Crystal	Theory	Shortest Ir-Al distance (adsorbate Ir, surface Al) [Å]	Nearest-neighbor distance from adsorbate Ir to surface Ir [Å]	Shortest C-Ir distance (adsorbate C, surface Ir) [Å]	Maximum Ir-C bond length within the adsorbate [Å]	max. C-C bond length (adsorbate) [Å]	Maximum C-O bond length within the adsorbate [Å]
IrCp(CO)2 adsorbed on Al/Ir-terminated IrAl(110)	rev-vdW-DF2	2.58	2.81	2.00	2.34	1.44	1.20